Calculated properties

Crystal  Case  Method  Remark  Result
oxygen vacancy (V_O) in the vicinity of the Al2SiO5/GaN(0001) interface  GaN(0001) Ga-face/amorphous Al2SiO5, interface 1, 3.0 Å into the Al2SiO5, site with 1 Al + 1 Si nearest neighbours  HSE06  one site in one model; this method missed its lab check  isotropic 29Si hyperfine splitting constant of the atom bearing the most spin density, in the +1 charge state -1001.3 MHz
O vacancy near the interface of nitrided SiO2 on 4H-SiC(11-20)  within a-SiO2, 2.0 Å beyond interface 1, first shell of 2 Si  HSE06  one site in one model; this method missed its lab check  isotropic 29Si hyperfine splitting constant of the atom bearing the most spin density, in the +1 charge state -1169.9 MHz
regular Si–Si bond with a single additional O atom, near the SiO2/unstrained Si0.25Ge0.75(001) interface  distance from interface 2 into the Si0.25Ge0.75: 0.7 Å  HSE06  one site in one model; its rebonding leaves an atom further out short of a bond; this method missed its lab check  isotropic 29Si hyperfine splitting constant of the atom bearing the most spin density, in the -1 charge state -483.7 MHz
a Si vacancy with added H near the interface of SiO2 on Si0.75Ge0.25(001) strained to Si  0.9 Å into the Si0.75Ge0.25 from interface 1  HSE06  one site in one model; the passivant doesn't stay bonded at the defect; the defect moves or rebonds away from this site; this method missed its lab check  isotropic 29Si hyperfine splitting constant of the atom bearing the most spin density, in the 0 charge state -268.5 MHz